Simulation summary

1. single Pt adatom on the Zr(0001) surface: PBEsol distance to the nearest Zr atom (at the easiest hop's saddle) 2.59 Å, height above the clean surface's outermost atom (at the easiest hop's saddle) 1.86 Å, magnitude of its Hirshfeld spin moment (at the easiest hop's saddle) 0.00 μB